B2GP-PLYP-D3(BJ)//ωB97X-D3(BJ) run on the gas-phase dissociative electron attachment e⁻ + NBr2 → NBr + Br⁻ (remark: not checked against measurements) finished: 0 K thermochemical threshold energy = -1.72 eV
ωB97M-V//ωB97X-D3(BJ) run on gas-phase negative ion formation via e⁻ + CH3CHFCH3 → CH3CFCH3 + H⁻, parent molecule: 2-fluoropropane (remark: not checked against measurements) finished: 0 K thermochemical threshold energy = 3.36 eV
CCSD(T)//ωB97X-D3(BJ) run on gas-phase dissociative ionization e⁻ + nBu → nPr⁺ (rearranged) + CH2 + 2 e⁻, parent molecule: butyl radical (remark: not checked against measurements) finished: 0 K thermochemical threshold energy = 11.44 eV
PBE0-D3(BJ)//ωB97X-D3(BJ) run on gas-phase dissociative ionization e⁻ + BH3(OMe2) → BH2(OMe2) + H⁺ + 2 e⁻ (remark: not checked against measurements) finished: 0 K thermochemical threshold energy = 17.81 eV
CCSD(T)//ωB97X-D3(BJ) run on gas-phase DEA reaction InClI + e⁻ → InI⁻ + Cl (remark: not checked against measurements) finished: 0 K thermochemical threshold energy = 1.27 eV
r2SCAN-D4//ωB97X-D3(BJ) run on the gas-phase dissociative electron attachment e⁻ + ZrI3 → ZrI2 + I⁻ (remark: not checked against measurements) finished: 0 K thermochemical threshold energy = 0.73 eV
ωB97M-V//ωB97X-D3(BJ) run on gas-phase DEA reaction SbFCl + e⁻ → SbF⁻ + Cl (remark: not checked against measurements) finished: 0 K thermochemical threshold energy = 2.03 eV
r2SCAN-D4//ωB97X-D3(BJ) run on production of CF3⁻ plus As(CF3)2 by dissociative attachment of a free electron to vapor-phase As(CF3)3 (remark: not checked against measurements) finished: 0 K thermochemical threshold energy = 0.96 eV
PBE0-D3(BJ)//ωB97X-D3(BJ) run on gas-phase dissociative electron attachment e⁻ + Mg(NH2)(NEtMe) → Mg(NEtMe) + NH2⁻ (remark: not checked against measurements) finished: 0 K thermochemical threshold energy = 2.86 eV
PBE0-D3(BJ)//ωB97X-D3(BJ) run on O⁻ + AsF3⁺ ion-pair channel of gas-phase AsOF3 under electron impact (remark: not checked against measurements) finished: 0 K thermochemical threshold energy = 13.51 eV
ωB97M-V//ωB97X-D3(BJ) run on the gas-phase ion-pair formation e⁻ + Co(CO)(NO)(CNMe) → Co(CO)(CNMe)⁺ + NO⁻ + e⁻, CNMe: methyl isocyanide (remark: not checked against measurements; spin-contaminated) finished: 0 K thermochemical threshold energy = 7.06 eV
PBE0-D3(BJ)//ωB97X-D3(BJ) run on gas-phase dissociative electron attachment e⁻ + BH2(OEt) → BH2 + OEt⁻ (remark: not checked against measurements) finished: 0 K thermochemical threshold energy = 4.31 eV
B2GP-PLYP-D3(BJ)//ωB97X-D3(BJ) run on gas-phase dissociative ionization e⁻ + BMe(NMe2)2 → B(NMe2)2⁺ + CH3 + 2 e⁻ (remark: not checked against measurements) finished: 0 K thermochemical threshold energy = 9.02 eV
r2SCAN-D4//ωB97X-D3(BJ) run on gas-phase electron-impact dissociative ionization CF3CH2CHF2 + e⁻ → CHF2⁺ + CF3CH2 + 2e⁻, parent molecule: 1,1,1,3,3-pentafluoropropane finished: 0 K thermochemical threshold energy = 12.50 eV
ωB97M-V//ωB97X-D3(BJ) run on electron-impact ion-pair formation from gas-phase In(SiH3) giving In⁺ + SiH3⁻ (remark: not checked against measurements) finished: 0 K thermochemical threshold energy = 6.38 eV
ωB97M-V//ωB97X-D3(BJ) run on the gas-phase dissociative electron attachment e⁻ + ZnMe(OSiMe3) → Zn(OSiMe3)⁻ + CH3 (remark: not checked against measurements) finished: 0 K thermochemical threshold energy = 1.33 eV